crystal  symmetry  case  expt.  functional  remark  result
TaSnS4  P2/m, #10  free-standing 2D crystal, 1 ML  -  PBE+D3(BJ)  -  work function 5.51 eV
rock-salt ZrN  Fm-3m, #225  (001) face, slab thickness = 18.2 Å  -  DFT (LDA)  -  density of states within about 0.2 eV of the Fermi level 0.313 states/eV per atom
α-Ge  -  (110) face, 8.0 Å film with H-terminated surfaces  -  DFT (PBE)  -  ionization potential 4.43 eV
C54 TiSi2  Fddd, #70  (001) face, slab thickness = 10.6 Å  TiSi2 (Fddd): work function 3.95 eV  DFT (PBEsol)  -  work function 3.78 eV
In3Ga3P2As4  P2, #3  N_P defect, sublattice concentration 1/4  -  PBE+D3  doubtful: it includes the strain energy of another functional's geometry  substitution energy 1.28 eV
TiNb3Ru6Al2  P-3m1, #164  (10-10) face, slab thickness = 11.3 Å  -  DFT (PBEsol)  -  surface energy 2.94 J/m²
PdSeS  Pca21, #29  O_i^× defect, 24-atom supercell, elemental reference states  -  rev-vdW-DF2  -  defect formation energy -0.01 eV
GeSiO4  Pmn21, #31  (100) face, slab thickness = 8.4 Å  -  DFT (PBEsol)  -  electron affinity 5.74 eV